| compound | space group | system | measured | method | remark | result |
|---|---|---|---|---|---|---|
| NaCl (110)/ZnSnP2 (110) heterojunction, lattice match 2 | - | - | - | r2SCAN+rVV10 with HSE06 band edges | - | valence offset (film less substrate) -3.50 eV; conduction offset (film less substrate) 1.47 eV |
| RuAl (110) on AlN (11-20), lattice match 2 | - | - | - | r2SCAN+rVV10 | this method failed a lab check: work of separation | work of separation 2.49 J/m² |
| SiH/BiTeCl bilayer | - | - | - | r2SCAN+rVV10 | unreliable, as it has next to no gap | binding energy 6.62 meV/Å²; spacing 2.71 Å; interface dipole -0.0577 eV |
| TaNiB | Pnma | (001) surface, no spin | - | DFT-r2SCAN | - | surface energy 3.47 J/m² |
| PtSeS/HfSe2 bilayer | - | - | - | r2SCAN+rVV10 | - | binding energy 14.4 meV/Å²; spacing 3.36 Å; interface dipole 0.0514 eV |
| Hf5Te4 (110) on SrZn2P2 (0001) | - | - | - | r2SCAN+rVV10 | this method failed a lab check: work of separation | work of separation 0.891 J/m² |
| DyRu2Si2 | I4/mmm | partner: Cu(001), face: (1 1 2) | - | r2SCAN+rVV10 | - | work of adhesion to Cu(001) by r2SCAN+rVV10 3.46 J/m²; wetting ratio with Cu(001) by r2SCAN+rVV10 0.84; energy of the interface with Cu(001) by r2SCAN+rVV10 1.02 J/m² |
| Ba2In2O5 (100)/CsF (100) heterojunction | - | - | - | r2SCAN+rVV10 with HSE06 band edges | - | valence offset (film less substrate) 4.04 eV; conduction offset (film less substrate) -1.13 eV |
| Er2RuIr | Fm-3m | - | - | DFT-r2SCAN | - | density 13.80 g/cm³; energy above competing phases -12 meV/atom; states at Fermi level 0.43 per eV per atom |
| F-43m GaP(110) on P-43m Cu3NbS4(110) | - | - | - | r2SCAN+rVV10 with HSE06 band edges | - | valence offset (film less substrate) 0.747 eV; conduction offset (film less substrate) 0.382 eV |
| trigonal La2O3 (01-11)/TiO2 (100) [P42/mnm] heterojunction | - | - | - | r2SCAN+rVV10 with HSE06 band edges | - | valence offset (film less substrate) 0.750 eV; conduction offset (film less substrate) 2.65 eV |
| SiH/ZrSeS bilayer | - | - | - | HSE06 with r2SCAN's spin-orbit shift | - | theoretical lower sheet's gap 1.38 eV; theoretical upper sheet's gap 2.91 eV |
| Fm-3m Rb2Se(110) on I-42d CuGaS2(101) | - | - | - | r2SCAN+rVV10 | - | work of separation 0.846 J/m²; shortest distance across 2.34 Å; interface dipole -2.36 eV |
| VN (100) on ZnSe (110), lattice match 2 | - | - | - | r2SCAN+rVV10 | - | shortest distance across 2.11 Å; interface dipole -0.870 eV |
| hexagonal Co (10-11) on HfC (100) | - | - | - | r2SCAN+rVV10 | - | work of separation 2.94 J/m²; shortest distance across 2.07 Å; contact potential 0.807 eV |
| CrB-type HfAl | - | - | density 8.97 g/cm³ (Bf type, powder, directly measured density) | DFT-r2SCAN | - | density 9.09 g/cm³; energy above competing phases 20 meV/atom; cohesive energy 5.43 eV/atom; states at Fermi level 0.51 per eV per atom |
| film of Bi (01-12) on MgTe (10-10) | - | - | - | r2SCAN+rVV10 with HSE06 band edges | this method failed a lab check: a barrier's change between two metals on one substrate | electron barrier 1.58 eV; hole barrier 1.53 eV |
| Ni2Ge (001) on MgO (100) | - | - | - | r2SCAN+rVV10 | - | shortest distance across 1.97 Å; interface dipole 1.79 eV |
| 2L-TiGeTe | - | - | - | r2SCAN+rVV10 | this method failed a lab check: work of separation | work of separation 0.460 J/m² |
| Pm-3m CsCl(110) on Pn-3m Cu2O(110) | - | - | - | r2SCAN+rVV10 | - | shortest distance across 2.15 Å |
| In0.625Ga0.375As/In0.3125Al0.6875As0.5P0.5 on InP(001) | - | - | - | HSE06 + spin-orbit coupling | - | electron barrier from the first layer into the second 0.735 eV; hole barrier from the first layer into the second 0.404 eV; theoretical first layer's gap 0.536 eV; theoretical second layer's gap 1.67 eV |
| Ba2PbO4 (001)/BaSnO3 (100) heterojunction | - | - | - | r2SCAN+rVV10 with HSE06 band edges | - | valence offset (film less substrate) 0.164 eV; conduction offset (film less substrate) -0.0107 eV |
| MgPdF6 (01-12) on MgTiO3 (01-12) | - | - | - | r2SCAN+rVV10 | - | work of separation 1.00 J/m²; shortest distance across 2.03 Å; interface dipole 1.64 eV |
| Al0.9Si0.1O0.94N0.4–4H-SiC interface | - | - | - | r2SCAN with hybrid band edges | a learned potential made the glass | hole barrier 1.55 eV |
| NaCl (100) on Li2O (111), lattice match 2 | - | - | - | r2SCAN+rVV10 | - | work of separation 0.256 J/m²; shortest distance across 2.53 Å; interface dipole 0.186 eV |
| InAs0.4375P0.5625–In0.75Al0.25As0.25P0.75 heterointerface on a (001) InP substrate | - | - | - | HSE06 + spin-orbit coupling | - | electron barrier from the first layer into the second 0.411 eV; hole barrier from the first layer into the second 0.246 eV; theoretical first layer's gap 0.896 eV; theoretical second layer's gap 1.55 eV |
| Ag (100) on ZnF2 (110) | - | - | - | r2SCAN+rVV10 | this method failed a lab check: work of separation | work of separation 0.633 J/m² |
| Ta2N3Cl | C2/m | (001) facet | - | DFT-r2SCAN | - | ionization energy 6.90 eV |
| Au (111) on NdAlO3 (11-20) | - | - | - | r2SCAN+rVV10 | - | shortest distance across 2.36 Å; interface dipole 0.725 eV |
| CaF2 (111)/BAs (110) heterojunction | - | - | - | r2SCAN+rVV10 with HSE06 band edges | - | valence offset (film less substrate) -5.67 eV; conduction offset (film less substrate) 2.07 eV |
| Co3Si5P | P-3m1 | - | - | DFT-r2SCAN | - | shear modulus 62 GPa; Young's modulus 167 GPa |
| KMgF3 (100)/BaO2 (001) heterojunction | - | - | - | r2SCAN+rVV10 with HSE06 band edges | - | valence offset (film less substrate) -3.50 eV; conduction offset (film less substrate) 2.44 eV |